TiWO5 [Amm2], +1.2% biaxial strain in the (001) plane
functional: PBEsol
longest distance from W to its first shell of neighbours: 1.989 Å
strain normal to the (001) plane: -0.753 %

WO₃ (tungsten oxide) [#63], +1.2% uniaxial strain along [001]
functional: r2SCAN
longest distance from W to its first shell of neighbours: 2.086 Å
mean transverse strain: -0.359 %

WMo₅N₆ (tungsten molybdenum nitride) [#12], -1% uniaxial strain along [010]
functional: PBEsol
longest distance from W to its first shell of neighbours: 2.148 Å
mean transverse strain: 0.259 %

WReO6 [Pmma], +1% uniaxial strain along [100]
functional: PBEsol
longest distance from W to its first shell of neighbours: 1.916 Å
mean transverse strain: -0.345 %

TaMo2WAs6 [Cm], +1.5% uniaxial strain along [010]
functional: PBEsol
longest distance from W to its first shell of neighbours: 2.564 Å
mean transverse strain: -0.478 %

NbW3S8 [Cm], -3% uniaxial strain along [010]
functional: r2SCAN+D3(BJ)
longest distance from W to its first shell of neighbours: 2.423 Å
mean transverse strain: 0.556 %

W3MoSe4Te4 [Pmm2]
functional: PBE+D3(BJ)
longest distance from W to its first shell of neighbours: 2.715 Å

NbWO4 [Cmmm], +1.6% biaxial strain in the (001) plane
functional: PBE
longest distance from W to its first shell of neighbours: 2.064 Å
strain normal to the (001) plane: -1.134 %

NbW₂Mo intermetallic [#35], -3% biaxial strain in the (010) plane
functional: PBEsol
longest distance from W to its first shell of neighbours: 3.209 Å
strain normal to the (010) plane: 2.778 %

VW intermetallic [#65], -3% biaxial strain in the (001) plane
functional: PBE
longest distance from W to its first shell of neighbours: 2.682 Å
strain normal to the (001) plane: 3.507 %

WO2Cl2 [Pmc21], -3% uniaxial strain along [100]
functional: rev-vdW-DF2
longest distance from W to its first shell of neighbours: 1.796 Å
mean transverse strain: 0.110 %

W₂Mo₂S₃Te₅ [#6], -1.5% uniaxial strain along [100]
functional: r2SCAN+D3(BJ)
longest distance from W to its first shell of neighbours: 2.719 Å
mean transverse strain: 0.312 %

ZnWO₄ (zinc tungsten oxide) [#13], +2% biaxial strain in the (100) plane
functional: PBE
longest distance from W to its first shell of neighbours: 2.166 Å
strain normal to the (100) plane: -1.760 %

WMo₃Te₈ (tungsten molybdenum telluride) [#44], +1.5% uniaxial strain along [001]
functional: rVV10
longest distance from W to its first shell of neighbours: 2.776 Å
mean transverse strain: -0.363 %

W₇Mo intermetallic [#12], -1.2% biaxial strain in the (001) plane
functional: r2SCAN
longest distance from W to its first shell of neighbours: 2.768 Å
strain normal to the (001) plane: 1.010 %

VWC₂ (vanadium tungsten carbide) [#25], -4.5% biaxial strain in the (001) plane
functional: r2SCAN
longest distance from W to its first shell of neighbours: 2.156 Å
strain normal to the (001) plane: 3.007 %

WMo₃S₅Se₃ [#8], +0.8% biaxial strain in the (100) plane
functional: PBE+D3(BJ)
longest distance from W to its first shell of neighbours: 2.537 Å
strain normal to the (100) plane: -0.281 %

W4MoN5 [Cm], at 8 GPa
functional: r2SCAN
longest distance from W to its first shell of neighbours: 2.195 Å
change in volume: -1.998 %

W2Ta3 [Fmmm], -2% uniaxial strain along [100]
functional: r2SCAN
longest distance from W to its first shell of neighbours: 3.256 Å
mean transverse strain: 0.726 %

W₂MoO₉ (tungsten molybdenum oxide) [#65], -3% biaxial strain in the (001) plane
functional: PBEsol
longest distance from W to its first shell of neighbours: 1.908 Å
strain normal to the (001) plane: 0.346 %

WGeSiO₆ [#3], at 6 GPa
functional: rev-vdW-DF2
longest distance from W to its first shell of neighbours: 1.832 Å
change in volume: -15.77 %

WTiSi₂ (tungsten titanium silicide) [#44], -1% uniaxial strain along [001]
functional: PBEsol
longest distance from W to its first shell of neighbours: 3.091 Å
mean transverse strain: 0.251 %

NbW₆ intermetallic [#69], +1% uniaxial strain along [001]
functional: PBE
longest distance from W to its first shell of neighbours: 3.262 Å
mean transverse strain: -0.289 %

NbWTi₂O₈ (niobium tungsten titanium oxide) [#6], -1% biaxial strain in the (001) plane
functional: r2SCAN
longest distance from W to its first shell of neighbours: 2.042 Å
strain normal to the (001) plane: 1.210 %

VW₃Ge₄Si₄ [#44], at 2.5 GPa
functional: PBE
longest distance from W to its first shell of neighbours: 2.756 Å
change in volume: -1.310 %

WMo₃S₄Se₄ [#8], +1.5% uniaxial strain along [001]
functional: PBE+D3(BJ)
longest distance from W to its first shell of neighbours: 2.529 Å
mean transverse strain: -0.273 %

WTi₃Si₄ (tungsten titanium silicide) [#25], at 2 GPa
functional: r2SCAN
longest distance from W to its first shell of neighbours: 2.984 Å
change in volume: -1.262 %

IrWO₅ (iridium tungsten oxide) [#38], +0.8% biaxial strain in the (001) plane
functional: PBE
longest distance from W to its first shell of neighbours: 2.042 Å
strain normal to the (001) plane: -0.300 %

WMo₃O₁₂ (tungsten molybdenum oxide) [#6], +0.75% biaxial strain in the (001) plane
functional: rev-vdW-DF2
longest distance from W to its first shell of neighbours: 2.101 Å
strain normal to the (001) plane: -1.153 %

W₂Nb₂Se₇Te [#6], +1.5% biaxial strain in the (001) plane
functional: r2SCAN+D3(BJ)
longest distance from W to its first shell of neighbours: 2.738 Å
strain normal to the (001) plane: -0.576 %

FeWSn₂ intermetallic [#4], +2.4% biaxial strain in the (010) plane
functional: PBE
longest distance from W to its first shell of neighbours: 3.107 Å
strain normal to the (010) plane: -1.837 %

W₂GeSi₃ [#74], at 6 GPa
functional: PBE
longest distance from W to its first shell of neighbours: 2.693 Å
change in volume: -2.711 %